An inhibitor layer of pinacolborane (bound by HBpin → HBpin*) on bare TiN(100) (1.78 nm² cell, 0.6 molecules per nm²) was studied in r²SCAN+rVV10 (remark: its electronic state is in doubt), where its projected vdW area of the molecules per unit surface area, overlaps counted once equals 0.22, its diameter of the largest pinhole in the layer equals 11.0 Å and its mean vertical distance from the surface to the molecules' topmost atoms equals 5.3 Å. Within r²SCAN+rVV10, an inhibitor layer of imidazole (bound by imidazole → C3H3N2* + ½ H2) on bare Ru(0001) slab (lateral cell area 1.57 nm², 0.6 molecules per square nanometre) (remark: this form may be reached only by further steps) is found to have a projected vdW area of the molecules per unit surface area, overlaps counted once of 0.17, a diameter of the largest pinhole in the layer of 9.7 Å and a mean vertical distance from the surface to the molecules' topmost atoms of 2.6 Å. A full inhibitor layer of 3-hexyne (bound by hexyne → C6H10*) on disordered RuO2 layer on Ru(0001), with 3.8 OH per nm² (a model of ruthenium's native oxide) (lateral cell area 1.57 nm², 0.6 molecules per square nanometre) was studied in r²SCAN+rVV10 (remark: one more molecule would fit; one patch of a glass that a learned potential made), where its projected vdW area of the molecules per unit surface area, overlaps counted once equals 0.23, its diameter of the largest pinhole in the layer equals 8.9 Å and its mean vertical distance from the surface to the molecules' topmost atoms equals 3.5 Å.